Computed values

HISS predicts that sulfur on the oxygen site in monoclinic Ca6Al2O in C2/m (1/4 substitution) has a density of states within about 0.4 eV of the Fermi level of 0.525 states/eV per atom.
GGA-PBEsol gives triclinic ordered Ba2InTe1.5Se2.5 in P1 a density of states within about 0.4 eV of the Fermi level of 0.075 states/eV per atom.
r²SCAN gives L12 MnPt3 (remark: doubtful) a spin polarisation near the Fermi level of 11.28 %.
r²SCAN gives tetragonal Fe5Ir4 in I4/mmm (remark: not the ground state) a transverse speed of sound in a polycrystal of 2.493 km/s and an elastic Debye temperature of 351.6 K.